Computed values

rev-vdW-DF2 gives Si(CH3)3(N(C(CH3)(NCH3))(CH3))* dissociation to Me-amd* and Si(CH3)3* on a nickel (111) surface (Me-amd: N,N'-dimethylacetamidinate) (remark: not checked against measurements) a ΔEr (each adsorbed species calculated separately) of -0.55 eV.
r2SCAN+rVV10 gives the reaction Si-H* + La(iPrCp)3 → Si-La(iPrCp)2* + iPrCpH (ligand exchange on a hydrogen-ended surface) on 2×1-reconstructed Si(100) surface with each dimer atom capped by a single hydrogen atom (lateral cell size 1.18 nm²) (remark: its k-points omit Γ, so the gap may be too wide) a position of the slab's highest filled level on the vacuum scale prior to the reaction step of -5.26 eV, a slab LUMO energy relative to vacuum before the reaction step of -3.56 eV, an ε_HOMO of the product slab relative to the vacuum level after removal of any volatile product of -4.47 eV and a slab LUMO energy relative to vacuum after the reaction step (any gaseous product removed) of -2.88 eV.
rev-vdW-DF2 predicts that the band of the symmetric C-H stretch of CH3 bonded to Si (the higher in wavenumber of 2 such; 2 modes per cell) at the reacting site after the step SiMe3Cl → SiMe3* + Cl* on bare monoclinic HfO2(-111) (1.3 nm² cell) (remark: not checked against measurements; the product may have lower forms) has an infrared intensity per cell for polarization perpendicular to the surface of 2.0 km/mol.
r2SCAN+rVV10 predicts that a gain peak (mostly the antisymmetric B-H stretch of BH2 bonded to Ge) in the infrared difference spectrum (after less before, reacting groups only, field normal to the surface, 20 cm-1 line width) of the step BH3(g) → BH2* + H* (at two bonded surface atoms (bare Ge and bare Ge)) on Ge(110) slab with H atoms on the remaining surface sites (A_cell = 1.4 nm²) (remark: not checked against measurements; the product may have lower forms) has an IR intensity increase ΔI per cell, as one line of the same peak height of 3.3 km/mol.
B2GP-PLYP-D3(BJ)//ωB97X-D3(BJ) gives the gas-phase dissociative ionization e⁻ + SnCl3(hfac) → SnCl3⁺ + hfac + 2 e⁻ (hfac: hexafluoroacetylacetonato) (remark: not checked against measurements) an Eth (thermochemical, 0 K) of 11.89 eV.
r2SCAN+rVV10//rev-vdW-DF2 predicts that the reaction RuO4* → RuO3* + O* on Ru/Si-terminated CsCl-type RuSi(110) precovered with 4.1 N(CH3)2 per nm² (0.97 nm² cell) (remark: the same calculation in rev-vdW-DF2 missed its lab check on clean surfaces' barriers; the surface itself rearranges; the layer rearranges into a higher form than its reference, and a lower one may exist; only an estimate, as no saddle converged) has an apparent activation barrier, referenced to the gas-phase reactant of -3.88 eV and a ΔETS relative to the clean surface (gas-phase reference for both) of 0.66 eV.
PW6B95-D3(BJ)//ωB97X-D3(BJ) gives the abstraction reaction RhH(PF3)4 + OH → Rh(PF3)4 + H2O in the gas phase (remark: the same calculation in ωB97M-V missed its lab check on transition metals' reaction enthalpies) a H(products) − H(reactants) at 298 K of -177.3 kJ/mol.
one-shot HSE06 on r2SCAN+rVV10 orbitals and geometries gives an antipolar Pbca Hf0.5Zr0.5O2 (100) slab in vacuum (6 cation layers) (Miller indices referred to a 10.0 × 5.2 × 5.1 Å cell, alternating Hf and Zr planes, 2 HF adsorbed per 27 Å² cell on each surface) (remark: this method missed its lab check; sensitive to the arrangement of H; the k-mesh can miss a band edge) an average bulk-referenced IP of the two surfaces of 8.81 eV.
rev-vdW-DF2 predicts that the reaction Ni(CH2CHCH2)(Cp)* → Ni(cyclo[CCHCHCHCH])(CH2CHCH2)* + H* on Al/Ni-terminated NiAl(110) precovered with 2.1 CH3CH(CH2)CH3 per nm² (lateral cell area: 0.94 nm²) (remark: this method missed its lab check on clean surfaces' barriers) has an activation energy (Ea) relative to the adsorbed reactant state of 1.01 eV, an apparent activation barrier, referenced to the gas-phase reactant of 0.30 eV and a ΔETS relative to the clean surface (gas-phase reference for both) of 0.11 eV.
r2SCAN gives Fe migration by the vacancy mechanism in TaB2 (P6/mmm) (on Ta's site, paired with a vacancy of Ta) (remark: not checked against measurements; the ideal crystal is unstable in this method) an impurity–vacancy binding energy (positive if attractive) of -0.02 eV.
r2SCAN on HSE06 geometries predicts that a Ni atom occupying a Ge lattice site in rutile GeO2 (P4_2/mnm, #136) (charge -2, spin 1, about D2h symmetry, nucleus: Ge with 6 O at 1.81 to 1.93 Å, 2.84 Å from the atom with the most spin, mean of 2 alike) (remark: the isotropic part lacks core polarization) has an isotropic ⁷³Ge hyperfine constant of 2.86 MHz and an anisotropic ⁷³Ge hyperfine coupling constant b (A∥ = a + 2b) of -0.07 MHz.
HSE06 on r2SCAN geometries gives a Ga atom (bonded to 4 O and 1 H; to 4 O without the defect; 2.11 Å from the defect) at interstitial H (charge -1; as H on metal; nearest metals Ga at 1.6 Å, Ga at 2.1 Å, In at 2.9 Å, Ga at 3.0 Å and Ga at 3.0 Å) in amorphous indium gallium oxide with an atomic In:Ga ratio of 1:5 (remark: such values missed their lab check; a learned potential made the glass; usually not the lowest form at this charge) a ⁷¹Ga quadrupolar coupling constant C_Q of -13.0 MHz.
PW6B95-D3(BJ)//ωB97X-D3(BJ) predicts that the gas-phase proton-transfer reaction WBr2F3 + HF → WBrF4 + HBr (remark: the same calculation in ωB97M-V missed its lab check on activation energies; the saddle lies below the separated products; strong spin-orbit coupling is left out) has an enthalpy of activation at 298 K (doublet pathway, from separated reactants) of -13.6 kJ/mol.
RPBE//rev-vdW-DF2 gives the surface reaction NH3* → NH2* + H* on the (111) face of rhodium at an initial methylcyclopentadienyl (MeCp) coverage of 1.9 nm⁻² (lateral cell area: 1.57 nm²) an activation energy (Ea) relative to the adsorbed reactant state of 1.23 eV, a reverse barrier referenced to the products adsorbed separately of 1.07 eV and an apparent activation barrier, referenced to the gas-phase reactant of 1.03 eV.
binary-encounter-Bethe (BEB) theory on G0W0 levels//ωB97X-D3(BJ) gives gaseous ZrCl3(OCH2CF3) (name: trichloro(2,2,2-trifluoroethoxo)zirconium) (remark: not checked against measurements) a maximum total electron-impact ionization cross section of 22.4 Å² and an electron ionization (EI) cross-section peak energy of 84 eV.
r2SCAN+rVV10 predicts that P_Ni at the CSL interface between NiAl(110) and bilayer graphene (substitution on the most compressed Ni site at one solute atom per 1.04 nm², 9:20 surface-cell supercell, twisted 30°, graphene strained by 0.8% and -1.2%) (remark: not checked against measurements; an idealized interface, with no sites tried inside the graphene) has an E_seg vs. substitutional solute in bulk NiAl (E_seg < 0: segregation favored) of -0.65 eV.
G0W0@ωB97X-D3(BJ)//ωB97X-D3(BJ) gives gaseous InMeF2 (name: difluoro(methyl)indium) a binding energy of occupied level 1 counted down from the HOMO, degenerate levels counted once of 11.8 eV.
r2SCAN gives a Ga atom (bonded to 5 O; 3.44 Å from the defect) at an O vacancy holding one H (charge -1; as H on metal; the missing O was bonded to 1 In, 1 Ga and 2 Zn; nearest metals Zn at 1.9 Å, Zn at 2.0 Å, Ga at 2.0 Å, In at 2.2 Å and Zn at 2.8 Å) in In-Ga-Zn oxide (amorphous, 1:3:6 metal atomic ratio) (remark: such values missed their lab check; a learned potential made the glass; it may ionize in a larger cell; metals trap two of the electrons, and in HSE06 such forms are almost never as stable as charge +1) a ⁷¹Ga quadrupolar coupling constant C_Q of -14.4 MHz and a quadrupolar asymmetry of 0.71.
RPBE on r2SCAN geometries predicts that vacancy-mediated migration of Ag in Ti3SiC2 (P6_3/mmc, #194) (on the Si sublattice, in a pair with one Si vacancy) (remark: the same calculation in r2SCAN missed its lab check; diffusion in real samples may be far faster) has a diffusion activation energy at the equilibrium vacancy concentration, bulk Si reference of 2.67 eV.
r2SCAN+rVV10 gives ZnO, layered hexagonal, buckling suppressed by constraint, Mn dopant on 4.17% of cation sites (σ = 0, single SQS configuration, Zn46Mn2O48) (remark: not checked against measurements) a lattice parameter a of 3.419 Å and a unit-cell parameter c of 4.447 Å.
r2SCAN+rVV10 with HSE06 band edges gives P on Al's site in Al2SbAs (P-4m2) (an ordered alloy, in the growth that favours it most, with chemical potentials relative to the elements of -0.98 eV for P and -0.48 eV for Al) (remark: not checked against measurements) a formation energy at the VBM for charge state +2 of 1.84 eV, a formation energy at the VBM for charge state +1 of 2.15 eV, a formation energy at the VBM for charge state 0 of 2.86 eV, a formation energy at the VBM for charge state -2 of 6.37 eV and a defect formation energy at mid-gap of 2.82 eV.
PBEsol ΔSCF on r2SCAN+rVV10 geometries predicts that a surface O atom (bonded to Si, and to Si of the adsorbate; level with the adsorbate-free surface's top heavy atom) beside the adsorbed product of the step O-SiH2(NEt2)* + O3 → O-SiH2(NEtCHMe-OOOH)* (earlier: SiH2(NEt2)2 binds at O-H and loses NEt2 as HNEt2) on α-cristobalite SiO2(101) surface with 4.9 single silanol groups per nm² (adsorbed at a surface density of 0.61 × 10¹⁴ per cm²) (remark: its lab check passed, but had no case like this; the product may have lower forms) has a BE(O 1s) relative to E_vac of the surface prior to adsorption (single-line experimental calibration) of 537.70 eV and an O 1s binding energy shift relative to the substrate peak of -0.24 eV.
ωB97M-V//ωB97X-D3(BJ) gives the gas-phase dissociation Ti(OMe)4(NHMe2) → Ti(OMe)3(NHMe2) + OCH3 (remark: not checked against measurements) a bond cleavage energy at 0 K of 3.69 eV.
RPBE on r2SCAN geometries gives Sn on Ni's site in amorphous Ni60Nb40 (mean over sites) (remark: not checked against measurements; a learned potential made the glass; only 1 site gave a value; sites were chosen for an easy hop of the host's atom) a vacancy binding energy, Eb, with a neighbouring Ni vacancy (positive if attractive) of 0.28 eV and a vacancy-mediated migration barrier into an adjacent Ni vacancy of 0.07 eV.